With r2SCAN meta-GGA, we obtain for La5PdGa2 [Pbam] a width of the hyperbolic frequency range of 0.00 eV and an interband ε2 averaged over 800–2500 nm of 44.